First-principles data

At the r2SCAN meta-GGA level, Cu$_{4}$MnTh (F-43m, no. 216) shows a density of 9.64 g/cm³, a cohesive energy of 4.23 eV/atom and a states at Fermi level of 0.528 per eV per atom.